Calculated properties

CuPt-ordered Ga₂AsSb [R3m] by PET-OMAD-S (machine-learned potential) => cell volume per atom 25.6 Å^3/atom
WSiC₂ [P3m1], neutral C on the W site (site 2 of 2), 32-atom supercell, referenced to the pure elements by LDA (remark: doubtful: it includes the strain energy of another functional's geometry) => energy of formation 2.53 eV
LiP5 [Pna21], (100) surface, 15.7 Å film by PBE => CBM depth below vacuum 3.80 eV
In₂Ga₂PAs₃ (112̄0) [R3m], d_slab = 8.2 Å by LDA => CBM depth below vacuum 4.18 eV
YAuGe (112̄0) [P6₃mc], d_slab = 8.9 Å by r²SCAN => CBM depth below vacuum 3.79 eV
SnSiO4 [C2221], (110) surface, 5.1 Å film by r2SCAN+D3(BJ) => specific surface energy 0.53 J m-2
AgCuI₂ [P3m1] by PBEsol => a 4.320 Å, lattice constant c 7.313 Å, calculated density 5.975 g/cm3, mean nearest-neighbor separation 2.628 Å, shortest nearest-neighbor distance 2.580 Å
Zr₄CN₃ [R3̄m], Nb atom occupying a Zr lattice site (next to 3 C and 3 N), 1 out of 16 by r2SCAN+rVV10 => density of states N(E) averaged over approximately EF ± 0.4 eV 0.277 states/eV per atom
Cu [Fm-3m], (111) surface, 12.6 Å film by PBE => density of states N(E) averaged over approximately EF ± 0.2 eV 0.321 states/eV per atom
InAl₄Sb₅ [P1], neutral Al-site vacancy (site 4 of 4), supercell size: 30 atoms by HSE06 (remark: doubtful) => total magnetization of the cell 0.500 μB, highest spin moment of any atom 0.058 μB
Y₂AlGaO₆ [R3̄] by PBEsol => calculated density 5.863 g/cm3, mean nearest-neighbor separation 1.963 Å, a 5.346 Å, lattice constant c 12.72 Å, mean interatomic distance between aluminum and its 6 nearest neighbouring atoms 1.890 Å, mean interatomic distance between gallium and its 6 nearest neighbouring atoms 1.965 Å
CdSe [Fm-3m], (001) surface, 17.2 Å film by PET-OMat-S (machine-learned potential) => specific surface energy 0.22 J m-2
NbSeTe [P63mc], sheet, 2 layers by LDA => density of states N(E) averaged over approximately EF ± 0.2 eV 1.031 states/eV per atom
Al₅As₄Sb (112̄0) [R3m], d_slab = 8.2 Å by HSE06 => CBM depth below vacuum 4.05 eV
CsKB₆H₆ [F4̄3m] by PET-OMat-S (machine-learned potential) => cell volume per atom 14.8 Å^3/atom
Rb₂O₆IBr [R3m] by HSE06@PBE => calculated largest Eg near the Fermi energy 4.639 eV, calculated gap between the highest occupied and lowest unoccupied levels 4.639 eV